Al3ScN4 (Pm, monoclinic), (100)-plane biaxial strain: +1%; vdW-DF2; mean atomic volume 12.1 A^3/atom